Calculated properties

[transition-state theory on r²SCAN+rVV10] non-crystalline SiO2 with 4.1 surface OH groups per square nanometer, reaction O-H* + MoCp2H2 → O-MoH(C5H5)2* + H2 (MoCp2H2 = bis(cyclopentadienyl)dihydridomolybdenum) at a full inhibitor layer of (dimethylamino)trimethylsilane (bound by SiMe3(NMe2) + H* → SiC3H9* + C2H7N; 2.8 per nm²), 1.45 nm² periodic slab, gas held at 10 Pa (remark: not checked against measurements; from a constrained structure, not a true saddle; one patch of a glass that a learned potential made; the slab has a lower form; with estimated vibrations): log10 of the pre-exponential factor for the reaction from the adsorbed state in s⁻¹ at 250 °C = 12.7, log10 of the rate constant from the adsorbed state in s⁻¹ at 250 °C = -21.7